Calculated properties

According to DD-r²SCAN, N_O–Sc_Hf in hafnium dioxide (Pca21) (lowest-energy configuration for each charge state) (remark: the supercell may bias an open shell's anisotropy; not checked against measurements) has a lowest eigenvalue of the elastic dipole tensor in charge state +3, with the Fermi level at the VBM (positive for lattice expansion) of 2.2 eV, an intermediate principal value of the elastic dipole tensor (positive = expansive) for charge state +3, Fermi level at the VBM of 10.4 eV and a most positive principal value of the elastic dipole tensor for charge state +3, Fermi level pinned at the VBM (positive for an expansive defect) of 17.2 eV. At the PBEsol on r²SCAN+rVV10 geometries level, rock-salt MgO with 2 Ga in place of Mg and 2 Li in place of Mg in a 16 f.u. cell (most favorable arrangement found, cell and ions relaxed, space group P4/mmm, referred to pseudo-cubic axes a ≤ b ≤ c) (remark: not checked against measurements) shows an average BEC of Mg along a of 1.95 e, an average Born effective charge of Mg along the b axis of 1.97 e, an average Born effective charge of Mg along the c axis of 1.97 e, an average BEC of Li along a of 1.04 e, an average Born effective charge of Li along the b axis of 1.21 e and an average Born effective charge of Li along the c axis of 1.21 e. According to DD-r²SCAN, Ge on Al's site next to Zn on Al's site in α-Al2O3 (R-3c) (in its lowest form at each charge) (remark: the pair may not be bound; its two charges lie on unlike sites or axes; not checked against measurements) has an ε(2-/0) − E_v of 7.60 eV, a shift per unit pressure of the (0/-2) defect level measured from the valence band edge, E_T − E_V of 38 meV/GPa and a shift per unit pressure of the (0/-2) trap depth measured from the conduction band edge, E_C − E_T of 12 meV/GPa. According to rev-vdW-DF2, the formation of AlF2* and CH3CH(CH2)CH3* from Al(CH3CH(CH2)CH3)F2* on the Ni2Al3(10-11) surface terminated by aluminum (remark: this method missed its lab check) has an E_a from the adsorbed reactant of 0.65 eV and a transition-state energy referenced to the vapor-phase reactant of -1.79 eV. According to HSE06 hybrid DFT, a Co_Ga center in indium gallium zinc oxide (P2/m) (Ga and Zn ordered in rows, charge -1, spin 3/2, about Cs symmetry, nucleus: Co with 5 O at 2.00 to 2.26 Å, part of the defect and with the most spin) (remark: not checked against measurements) has a cobalt-59 electric quadrupole coupling constant eQV_zz/h of -59.1 MHz and a η of 0.16. At the r2SCAN meta-GGA level, In_i diffusion in trimolybdenum silicide (Pm-3n) (remark: not checked against measurements) shows a migration barrier in all three dimensions of 2.88 eV and a highest saddle-point energy along the In diffusion path relative to bulk In of 10.82 eV. According to r²SCAN+rVV10, the reaction N-H* + BCl3 → N-BCl2* + HCl (first ligand exchange) on (101) face of α-cristobalite (SiO2) bearing 4.9 NH2 per square nanometre (1.63 nm² supercell) (remark: this method missed its lab check on barriers; the surface is metastable, as it has a lower form) has a reaction barrier with respect to the adsorbed initial state of 0.62 eV, a transition-state energy relative to the separated reactants of -0.98 eV, a reverse activation barrier E_a,r with respect to the adsorbed products of 0.20 eV and an overall energy barrier including desorption (largest rise from any state to a subsequent one) of 1.01 eV. According to r²SCAN molecular dynamics, the recoil ejection of SiI from the surface of hydrogen-terminated silicon (100)-(2×1) with singly capped dimer atoms and 3.4 × 10¹⁴ cm⁻² of iodine in place of hydrogen (31.27 eV of recoil energy imparted along the outward normal to the entire SiI moiety, attached via 3 Si–Si bonds with its Si lying 2.27 Å beneath the topmost atom, 1.18 nm² simulation cell, 0 K, single run) has a polar emission angle as the Si comes clear of the surface of 29 °, a lateral translational energy of Si upon detachment from the surface of 0.17 eV, a kinetic energy E_k of the slab as the silicon atom comes free of the surface of 0.71 eV and a largest slab-atom displacement at the moment the ejected Si comes clear of 0.87 Å. At the harmonic transition-state theory on rev-vdW-DF2 level, the reaction CH3OH* → CH3O* + H* on Mo(321) precovered with 7.2 Cl per nm² (1.11 nm² cell) (remark: this method missed its lab check on clean surfaces' barriers; any barrier to entering the layer is left out) shows a log10 of the reactive sticking probability at 300 °C, assuming no blocking by the layer of 0.0. At the ωB97M-V//ωB97X-D3(BJ) level, the metathesis reaction TaI5 + BCl3 → TaClI4 + BCl2I in the gas phase (remark: not checked against measurements) shows a relative enthalpy ΔH of the singlet TS in step 2 of 2 at 298 K (separated reactants as zero) of 13.2 kJ/mol. At the r²SCAN with a full core hole level, an O atom (of a hydroxyl; neighbours Ga at 2.08 Å (which has 6 O), In at 2.14 Å (5 O), Ga at 2.16 Å (5 O); H at 0.992 Å; 0.99 Å from the defect) at interstitial H (charge +1; as a hydroxyl; nearest metals In at 2.6 Å, Ga at 2.6 Å, Ga at 2.7 Å, In at 2.9 Å and In at 2.9 Å) in amorphous ternary oxide containing indium and gallium in a mole ratio of 3 to 1 (convolved with a 1 eV broadening function, energies calibrated on the observed peak of ZnO) (remark: such values missed their lab check; a learned potential made the glass) shows an O K-edge absorption onset at a cross section of 0.25 Mb of 533.80 eV, a centroid energy of the O K-edge absorption spectrum between 528 and 548 eV of 539.55 eV, an O K-edge XANES peak energy (peak 1 of 2) of 537.4 eV and an absorption peak position E_peak at the O K edge (peak 2 of 2) of 540.0 eV. At the DD-PBE0 on HSE06 geometries level, B_Mg–Ti_Mg in magnesia (Fm-3m) (charge +2, spin 1/2, about C1 symmetry, nucleus: Ti with 6 O at 1.97 to 2.15 Å, part of the defect and with the most spin) (remark: transition-metal guests' couplings missed their lab check; the orbital term is left out, and may be large) shows an A_dip(⁴⁷Ti) (A∥ = A_iso + 2A_dip) of 17.9 MHz. According to r2SCAN meta-GGA, fluorine atom occupying an interstitial hole at the (10-12) twin grain boundary in WC-type TaN (site of lowest segregation energy, one solute atom per 0.69 nm²) has a shortest F-Ta distance from the solute of 2.05 Å, a shortest F-N distance from the solute of 2.39 Å, a Bader charge of the F solute of -0.83 e and a Voronoi volume of the F solute of 12.0 Å³. According to G0W0@ωB97X-D3(BJ)//ωB97X-D3(BJ), gaseous Ge(NMe2)4 (name: tetrakis(dimethylamino)germane) (remark: not checked against measurements) has an electron binding energy of occupied level 16, numbered downward from the highest with degenerate levels taken together of 21.0 eV, an electron binding energy of occupied level 17, numbered downward from the highest with degenerate levels taken together of 22.7 eV, an electron binding energy of occupied level 18, numbered downward from the highest with degenerate levels taken together of 27.2 eV and an electron binding energy of occupied level 19, numbered downward from the highest with degenerate levels taken together of 27.9 eV. According to r2SCAN meta-GGA, cleavage through a sheet of P on N sites in the (100) plane of TiN (Fm-3m) (2.79 P per nm² or 1 per 4 primitive cells of the plane, neutral cell, cut between atomic planes 2.12 Å apart, with Ti and N outermost on both sides) has a tensile stress across the cleavage plane when rigidly opened by 0.25 Å of 25.1 GPa, a tensile stress across the cleavage plane when rigidly opened by 0.38 Å of 27.2 GPa, a tensile stress across the cleavage plane when rigidly opened by 0.45 Å of 26.7 GPa, a tensile stress across the cleavage plane when rigidly opened by 0.65 Å of 22.5 GPa, a tensile stress across the cleavage plane when rigidly opened by 0.9 Å of 15.6 GPa and a tensile stress across the cleavage plane when rigidly opened by 1.4 Å of 6.78 GPa. At the HSE06 hybrid DFT level, interstitial O near the interface of Al2O3 on cation-terminated In0.5Ga0.5As(001) (6.0 Å into the In0.5Ga0.5As from interface 2, the lower cation-terminated (001) face of In0.5Ga0.5As against Al2O3, bonded to 1 As + 1 Ga + 1 In at charge +2, bonded to 2 Ga + 2 In at charge -2, Fermi level at the VBM of In0.5Ga0.5As, against O2 molecules) (remark: one site in one model; its depth differs with its charge; not checked against measurements) shows a formation energy, charge state +2 of -1.22 eV, a formation energy, charge state +1 of -0.95 eV and a formation energy, charge state -2 of 1.07 eV. According to r²SCAN with HSE06 band edges, a S_O center in dysprosium(III) oxide (Ia-3) (under the most favourable growth conditions for the dopant, Δμ_S = -0.59 eV and Δμ_O = -2.25 eV relative to the elemental phases) (remark: an unsure finite-size correction; the guest's 4f shell is frozen; not checked against measurements) has an E_f(q = +3, E_F = E_VBM) of -1.57 eV. At the HSE06 hybrid DFT level, S_O–V_O in monoclinic gallia (charge +1, spin 1/2, on the O site with 3 Ga at a mean 1.91 Å and the O site with 3 Ga at a mean 1.91 Å, about C1 symmetry, nucleus: S with 3 Ga at 2.19 to 2.37 Å, part of the defect, 2.78 Å from the atom with the most spin) (remark: this charge is never the stable one; the isotropic part lacks core polarization) shows an isotropic component of the sulfur-33 hyperfine interaction of 61.4 MHz and a ³³S axial hyperfine coupling constant b (where A∥ = a + 2b) of 5.98 MHz. According to B2GP-PLYP-D3(BJ)//ωB97X-D3(BJ), the gas-phase dissociative electron attachment e⁻ + SbMe2(tBu) → SbMe2 + tBu⁻ (remark: not checked against measurements) has a thermochemical threshold E_th(0 K) of 2.30 eV. According to DD-PBE0 on HSE06 geometries, Fe_Ga–N_i in hexagonal gallium(III) nitride (charge +2, spin 2, about C1 symmetry, nucleus: Ga with 4 N at 1.94 to 1.97 Å, 3.26 Å from the atom with the most spin) (remark: may be spin-contaminated) has a Voronoi spin population of the atom of 0.011 electrons. According to DFT-LDA, a parallel bilayer of WGe2N4 sliding from AbBcBbA BcCaCcB to AbBcBbA CaAbAaC stacking (registry given bottom first, anions in caps) (remark: not checked against measurements) has a shear domain wall energy (Frenkel-Kontorova model) of 1.592 eV/nm, a tensile domain wall energy γ_DW from the Frenkel-Kontorova model of 2.729 eV/nm and a tensile domain wall width (Frenkel-Kontorova model) of 11.05 nm. According to HSE06 hybrid DFT, Nb on Zn's site in MgZnSe2 (P-4m2) (an ordered alloy) (remark: less sure for a partly filled d or f shell; the host's gap may be too narrow) has an ε(+/2+) − E_v of 0.73 eV, an E_c − ε(+/2+) of 2.21 eV, an ε(0/+) − E_v of 2.45 eV and an E_c − ε(0/+) of 0.49 eV. According to rev-vdW-DF2, Al(C2H5)Cp adsorbed on Al-terminated NiAl(100) (remark: an adsorbate's ring lies on the surface, and has nearly left its metal) has a d_min(Al_ads-Al_surf) of 2.77 Å, a shortest adsorbate-to-substrate C–Al bond distance of 2.03 Å, a longest Al-C bond length in the adsorbate of 2.03 Å and a longest C-C bond length in the adsorbate of 1.56 Å. According to r²SCAN with a full core hole, an O atom (neighbours Ga at 1.89 Å (which has 5 O), Zn at 2.04 Å (4 O), In at 2.19 Å (6 O), In at 2.32 Å (7 O)) in amorphous InGaZnO_x (In/Ga/Zn molar ratio 1/2/1) (quenched sample no. 7, free of defects, convolved with a 1 eV broadening function, energies calibrated on the observed peak of ZnO) (remark: such values missed their lab check; a learned potential made the glass) has an O K-edge absorption onset at a cross section of 0.25 Mb of 531.77 eV, a centroid energy of the O K-edge absorption spectrum between 528 and 548 eV of 538.60 eV, an O K-edge XANES peak energy (peak 1 of 4) of 535.9 eV, an absorption peak position E_peak at the O K edge (peak 2 of 4) of 538.6 eV, an O K-edge XANES peak position (peak 3 of 4) of 542.1 eV and an energy of the 4th of 4 peaks in the oxygen K-edge X-ray absorption spectrum of 545.5 eV.